Calculated properties

crystal  space group  system  method  remark  result  measured
orthorhombic ordered In0.2Al0.8As0.8Sb0.2  No. 44  -  PBE+D4  -  theoretical band gap 1.01 eV  -
orthorhombic Fe3Co2Ni  No. 65  -  PET-OMat-S (machine-learned potential)  -  lowest optical phonon at the zone centre (negative if imaginary) 106.8 cm⁻¹  -
orthorhombic TiO2 (titanium dioxide)  No. 62  -  DFT (PBEsol)  -  lattice constant a 5.911 Å; lattice constant b 3.718 Å; lattice constant c 9.033 Å; density 2.672 g/cm³; mean distance to the nearest neighbour 1.825 Å; shortest distance between two atoms 1.770 Å  TiO2 (rutile, P42/mnm): density 4.26 g/cm³ (white pigment)
CsCl-type cesium iodide  -  -  DFT (PBEsol)  -  theoretical band gap 3.52 eV  band gap 6.3 eV (B2 (CsCl-type))
cubic CuRu3(111)  No. 221  6.5-Å-thick slab  DFT (PBE)  doubtful: it includes the strain energy of another functional's geometry  surface energy 1.70 J/m2  -
GeSiO4  Cmmm  neutral Si-on-Ge antisite, 24-atom cell, from the pure elements  MACE-MPA-0 (machine-learned potential)  -  defect formation energy -2.91 eV  -
rhombohedral LaBiScAlO6  No. 146  -  MACE-MPA-0+D3(BJ) (machine-learned potential)  -  shear modulus (Hill average) 78.83 GPa; Young's modulus (Hill average) 200.2 GPa; elastic constant C11 283.2 GPa; elastic constant C12 132.5 GPa; elastic constant C13 75.00 GPa; elastic constant C33 206.6 GPa  -
monoclinic Ba3PbS2O10  No. 8  -  DFT (PBEsol)  doubtful: it includes the strain energy of another functional's geometry  energy of formation -2.23 eV/atom  -